Simulation summary

Q: What does r2SCAN+DMFT at 600 K, paramagnetic give for cubic Ti$_8$ON$_7$ (Fm-3m, No. 225)?
A: The mass enhancement m*/m from DFT+DMFT is 1.20, the electronic specific heat coefficient γ per formula unit from dynamical mean-field theory is 18.3 mJ/(mol K²), the instantaneous local moment from dynamical mean-field theory is 1.427 μ_B, the long-lived local magnetic moment (DMFT) is 0.09 μ_B and the DMFT bandgap E$_g$ in the PM phase is 0.0 eV.